Simulation summary

| Compound | Case | Functional | Remark | Mo 3d5/2 BE (vs. EF, one-point calibration to experiment) [eV] | Mo 3d5/2 CLS relative to the substrate component [eV] |
|---|---|---|---|---|---|
| clean Mo(110) | surface Mo atom (bonded to H and 10 Mo; level with the adsorbate-free surface's top heavy atom; one of 2 alike) beside reacted HexSH (split into C6H13S (on Mo) and H (on Mo)), coverage 0.89 per nm² | PBEsol ΔSCF on r2SCAN+rVV10 geometries | its lab check passed, but had no case like this; other products may be lower | 227.72 | -0.18 |